With HSE06 on r2SCAN geometries, we obtain for an O atom (bonded to 1 Ga and 3 Zn; 2.68 Å from the defect) at an O vacancy holding one H (charge -1; as H on metal; the missing O was bonded to 3 Ga; nearest metals Ga at 1.8 Å, Ga at 1.9 Å, Ga at 2.3 Å, Zn at 3.1 Å and Zn at 3.2 Å) in amorphous oxide of Ga and Zn in the atomic ratio 1:1 (remark: such values missed their lab check; a learned potential made the glass; metals trap two of the electrons, and in HSE06 such forms are almost never as stable as charge +1) a ¹⁷O C_Q of 2.51 MHz.
With r2SCAN meta-GGA, we obtain for an ordered alloy with P on 1 of 8 As sites in gallium monoarsenide in F-43m (neutral Ga8As7P cell of symmetry F-43m, in tension along [111], other stresses relaxed) (remark: on a k-mesh that may miss the band edges) a calculated E_LUMO − E_HOMO at tensile strain ε = 0% (0 in case of carrier doping by the impurity) of 1.05 eV, a calculated E_LUMO − E_HOMO at tensile strain ε = 1% (0 in case of carrier doping by the impurity) of 0.97 eV, a calculated E_LUMO − E_HOMO at tensile strain ε = 2.5% (0 in case of carrier doping by the impurity) of 0.82 eV, a calculated E_LUMO − E_HOMO at tensile strain ε = 5% (0 in case of carrier doping by the impurity) of 0.55 eV, a calculated E_LUMO − E_HOMO at tensile strain ε = 7.5% (0 in case of carrier doping by the impurity) of 0.29 eV and a calculated E_LUMO − E_HOMO at tensile strain ε = 10% (0 in case of carrier doping by the impurity) of 0.00 eV.
Calculations on gaseous SiCl2I (name: dichloroiodosilyl radical) with ωB97X-D3(BJ) yield a harmonic frequency ω_1 (of 6 modes, lowest first) of 120 1/cm, a harmonic frequency ω_2 (of 6 modes, lowest first) of 135 1/cm, a harmonic frequency ω_3 (of 6 modes, lowest first) of 209 1/cm, a harmonic frequency ω_4 (of 6 modes, lowest first) of 371 1/cm, a harmonic frequency ω_5 (of 6 modes, lowest first) of 545 1/cm and a harmonic frequency ω_6 (of 6 modes, lowest first) of 592 1/cm.
With HSE06 hybrid DFT, we obtain for a near-interface C dangling bond (three C–Si back bonds) in model 3 of polar-face 4H-SiC/SiO₂ after H addition (0.9 Å into the 4H-SiC from interface 2, the C face, (000-1), of 4H-SiC against SiO2) (remark: one site in one model; a lower structure may be missing; this method missed its lab check) a passivation energy E_pass vs. H₂ molecules at EF = Ev + Eg/2 of 4H-SiC (exothermic if negative) of -2.19 eV.
With RPBE + a wind-force scattering model, we obtain for the jump of one solute Ga atom into a neighboring Ru vacancy in hexagonal elemental ruthenium in P6₃/mmc (2.7 Å jump with fractional vector 1, 1, 0) (remark: the same calculation in r2SCAN missed its lab check; its sign is often wrong in transition metals) a wind effective charge–resistivity product K for current along the hop direction (negative if the atom is pushed with the electrons) of 64 μΩ·cm.
Calculations on hexagonal MgRh₆As₄ in P-6m2 (r2SCAN structure) with LAK yield a mean Fermi velocity vF of 3.51 ×10⁵ m/s.
Calculations on the etch step (*O)3Si(OH) + H2O(g) + H2O(g) → (*O)2Si(OH)2 + *OH + H2O(g) (H2O breaking the Si-O back bond, with a second H2O as the proton's relay) on amorphous SiO2 with 4.1 OH per nm² (at a site where one Si atom starts bonded to O at 1.59, O at 1.61, O at 1.64, O at 1.65 Å, 1.45 nm² cell) with transition-state theory on ωB97M-V//r2SCAN+rVV10 with a CCSD(T) cluster correction (remark: r2SCAN+rVV10 missed its lab check on barriers; a higher saddle may lie on the way; one patch of a glass that a learned potential made; one site of one small amorphous model; the surface is metastable, as it has a lower form) yield a log10 k_ads→TS (s⁻¹) at 25 °C, adsorbed state as reactant of -12.2, a log10 k_ads→TS (s⁻¹) at 250 °C, adsorbed state as reactant of -2.2 and a log10 k_ads→TS (s⁻¹) at 600 °C, adsorbed state as reactant of 3.1.
Calculations on the reaction O-H* + SiMe(NMe2)3 → O-SiMe(NMe2)2* + HNMe2 (SiMe(NMe2)3 = tris(dimethylamino)(methyl)silane) on amorphous Al2O3 with 7.2 OH per nm² (1.11 nm² cell, gas at 10 Pa) with transition-state theory on r2SCAN+rVV10 (remark: this method missed its lab check on sticking probabilities; a higher saddle may lie on the way; one patch of a glass that a learned potential made; the slab has a lower form) yield a log10(net TOF / s⁻¹) at 150 °C, without competing reactions of -2.2, a log10(net TOF / s⁻¹) at 250 °C, without competing reactions of -2.8, a log10(net TOF / s⁻¹) at 350 °C, without competing reactions of -3.3 and a log10(net TOF / s⁻¹) at 450 °C, without competing reactions of -3.6.